fluorite-type AuGa₂ was studied in r2SCAN, where its single-axis rms displacement u_rms (Au, 0 K) equals 0.037 angstrom and its single-axis rms displacement u_rms (Ga, 0 K) equals 0.047 angstrom. Li₈Bi₂PdO₁₀ [C2/m] was studied in r2SCAN, where its single-axis rms displacement u_rms (Li, 0 K) equals 0.089 angstrom, its single-axis rms displacement u_rms (Bi, 0 K) equals 0.027 angstrom, its single-axis rms displacement u_rms (Pd, 0 K) equals 0.035 angstrom and its single-axis rms displacement u_rms (O, 0 K) equals 0.060 angstrom. Within r²SCAN+U, CaFeO2Cl [C2/m] is found to have a single-axis rms displacement u_rms (Ca, 0 K) of 0.050 angstrom, a single-axis rms displacement u_rms (Fe, 0 K) of 0.040 angstrom, a single-axis rms displacement u_rms (O, 0 K) of 0.056 angstrom and a single-axis rms displacement u_rms (Cl, 0 K) of 0.060 angstrom. Sr4CaS5 [I4/mmm] was studied in r²SCAN+rVV10, where its single-axis rms displacement u_rms (Sr, 0 K) equals 0.041 angstrom, its single-axis rms displacement u_rms (Ca, 0 K) equals 0.054 angstrom and its single-axis rms displacement u_rms (S, 0 K) equals 0.053 angstrom. HfRh3B [Pm-3m] was studied in r2SCAN, where its single-axis rms displacement u_rms (Hf, 0 K) equals 0.032 angstrom, its single-axis rms displacement u_rms (Rh, 0 K) equals 0.036 angstrom and its single-axis rms displacement u_rms (B, 0 K) equals 0.054 angstrom. Within r²SCAN+U, calcium manganite [R3̄] is found to have a single-axis rms displacement u_rms (Ca, 0 K) of 0.047 angstrom, a single-axis rms displacement u_rms (Mn, 0 K) of 0.035 angstrom and a single-axis rms displacement u_rms (O, 0 K) of 0.055 angstrom. Within r2SCAN, CaLa₄Si₃O₁₃ [P6₃] is found to have a single-axis rms displacement u_rms (Ca, 0 K) of 0.049 angstrom, a single-axis rms displacement u_rms (La, 0 K) of 0.033 angstrom, a single-axis rms displacement u_rms (Si, 0 K) of 0.041 angstrom and a single-axis rms displacement u_rms (O, 0 K) of 0.060 angstrom. Within r²SCAN+U, NaFePO4 [Pnma] is found to have a single-axis rms displacement u_rms (Na, 0 K) of 0.064 angstrom, a single-axis rms displacement u_rms (Fe, 0 K) of 0.043 angstrom, a single-axis rms displacement u_rms (P, 0 K) of 0.040 angstrom and a single-axis rms displacement u_rms (O, 0 K) of 0.057 angstrom. strontium nitride fluoride [Fd3̄m] was studied in r2SCAN, where its single-axis rms displacement u_rms (Sr, 0 K) equals 0.041 angstrom, its single-axis rms displacement u_rms (N, 0 K) equals 0.062 angstrom and its single-axis rms displacement u_rms (F, 0 K) equals 0.077 angstrom. KAg₂IrCl₆ [R3̄] was studied in r²SCAN+rVV10, where its single-axis rms displacement u_rms (K, 0 K) equals 0.069 angstrom, its single-axis rms displacement u_rms (Ag, 0 K) equals 0.058 angstrom, its single-axis rms displacement u_rms (Ir, 0 K) equals 0.036 angstrom and its single-axis rms displacement u_rms (Cl, 0 K) equals 0.062 angstrom. La₂Te₄O₁₁ [C2/c] was studied in r2SCAN, where its single-axis rms displacement u_rms (La, 0 K) equals 0.035 angstrom, its single-axis rms displacement u_rms (Te, 0 K) equals 0.036 angstrom and its single-axis rms displacement u_rms (O, 0 K) equals 0.064 angstrom. Within r2SCAN, Cs₂TcF₆ [P3̄m1] is found to have a single-axis rms displacement u_rms (Cs, 0 K) of 0.047 angstrom, a single-axis rms displacement u_rms (Tc, 0 K) of 0.040 angstrom and a single-axis rms displacement u_rms (F, 0 K) of 0.072 angstrom. Within r2SCAN, Sr₂Mn₂O₄Se [Pnma] is found to have a single-axis rms displacement u_rms (Sr, 0 K) of 0.042 angstrom, a single-axis rms displacement u_rms (Mn, 0 K) of 0.042 angstrom, a single-axis rms displacement u_rms (O, 0 K) of 0.056 angstrom and a single-axis rms displacement u_rms (Se, 0 K) of 0.046 angstrom. Within r2SCAN, KNaNbOF₅ [Pna2₁] is found to have a single-axis rms displacement u_rms (K, 0 K) of 0.063 angstrom, a single-axis rms displacement u_rms (Na, 0 K) of 0.065 angstrom, a single-axis rms displacement u_rms (Nb, 0 K) of 0.040 angstrom, a single-axis rms displacement u_rms (O, 0 K) of 0.072 angstrom and a single-axis rms displacement u_rms (F, 0 K) of 0.071 angstrom. ZnBeTe2 [Pmn21] was studied in r²SCAN+rVV10, where its single-axis rms displacement u_rms (Zn, 0 K) equals 0.048 angstrom, its single-axis rms displacement u_rms (Be, 0 K) equals 0.072 angstrom and its single-axis rms displacement u_rms (Te, 0 K) equals 0.038 angstrom. Aurivillius-phase lead bismuth niobate [Cmc2₁] was studied in r2SCAN, where its single-axis rms displacement u_rms (Pb, 0 K) equals 0.036 angstrom, its single-axis rms displacement u_rms (Bi, 0 K) equals 0.034 angstrom, its single-axis rms displacement u_rms (Nb, 0 K) equals 0.033 angstrom and its single-axis rms displacement u_rms (O, 0 K) equals 0.061 angstrom. Within r2SCAN, LaNi₂As₂ [P4/nmm] is found to have a single-axis rms displacement u_rms (La, 0 K) of 0.034 angstrom, a single-axis rms displacement u_rms (Ni, 0 K) of 0.048 angstrom and a single-axis rms displacement u_rms (As, 0 K) of 0.039 angstrom. huntite (CaMg₃(CO₃)₄) was studied in r2SCAN, where its single-axis rms displacement u_rms (Ca, 0 K) equals 0.051 angstrom, its single-axis rms displacement u_rms (Mg, 0 K) equals 0.051 angstrom, its single-axis rms displacement u_rms (C, 0 K) equals 0.050 angstrom and its single-axis rms displacement u_rms (O, 0 K) equals 0.060 angstrom. Y3AlVS7 [P63] was studied in r2SCAN, where its single-axis rms displacement u_rms (Y, 0 K) equals 0.041 angstrom, its single-axis rms displacement u_rms (Al, 0 K) equals 0.050 angstrom, its single-axis rms displacement u_rms (V, 0 K) equals 0.043 angstrom and its single-axis rms displacement u_rms (S, 0 K) equals 0.050 angstrom. Rb₂GeSi₃O₉ [P6₃/m] was studied in r2SCAN, where its single-axis rms displacement u_rms (Rb, 0 K) equals 0.048 angstrom, its single-axis rms displacement u_rms (Ge, 0 K) equals 0.033 angstrom, its single-axis rms displacement u_rms (Si, 0 K) equals 0.040 angstrom and its single-axis rms displacement u_rms (O, 0 K) equals 0.057 angstrom. potassium hexachlorotellurate [P2₁/c] was studied in r²SCAN+rVV10, where its single-axis rms displacement u_rms (K, 0 K) equals 0.075 angstrom, its single-axis rms displacement u_rms (Te, 0 K) equals 0.044 angstrom and its single-axis rms displacement u_rms (Cl, 0 K) equals 0.070 angstrom. Within r2SCAN, Tm₂Cu(SO₄)₂(TeO₃)₂ [P1̄] is found to have a single-axis rms displacement u_rms (Tm, 0 K) of 0.032 angstrom, a single-axis rms displacement u_rms (Cu, 0 K) of 0.041 angstrom, a single-axis rms displacement u_rms (Te, 0 K) of 0.033 angstrom, a single-axis rms displacement u_rms (S, 0 K) of 0.041 angstrom and a single-axis rms displacement u_rms (O, 0 K) of 0.060 angstrom. NaInS₂ [R3̄m] was studied in r2SCAN, where its single-axis rms displacement u_rms (Na, 0 K) equals 0.071 angstrom, its single-axis rms displacement u_rms (In, 0 K) equals 0.039 angstrom and its single-axis rms displacement u_rms (S, 0 K) equals 0.052 angstrom. YTiO₃ [Cc] was studied in r²SCAN+U, where its single-axis rms displacement u_rms (Y, 0 K) equals 0.035 angstrom, its single-axis rms displacement u_rms (Ti, 0 K) equals 0.040 angstrom and its single-axis rms displacement u_rms (O, 0 K) equals 0.054 angstrom.